Pt₆Ag₂Zn (Fmmm, #69), +2.4% biaxial strain in the (001) plane by r²SCAN → calculated Eg 0.00 eV